{"formula": "C32H24N6O2", "sg": "#2", "xc": "r2SCAN+rVV10", "average atomic basin volume of carbon from Bader analysis [Å3]": 9.8, "average atomic basin volume of hydrogen from Bader analysis [Å3]": 6.1, "average atomic basin volume of oxygen from Bader analysis [Å3]": 13.9, "average atomic basin volume of nitrogen from Bader analysis [Å3]": 15.8}
{"formula": "Sc3CrB7", "sg": "#63", "xc": "DFT-r2SCAN", "EFG tensor eigenvalue V_zz for Cr [×10²¹ V/m²]": 1.20, "asymmetry parameter η of the Cr EFG tensor": 0.75, "Cr NQCC (absolute value) [MHz]": 4.35, "Cr NQR frequency ν_NQR (highest line) [MHz]": 2.37}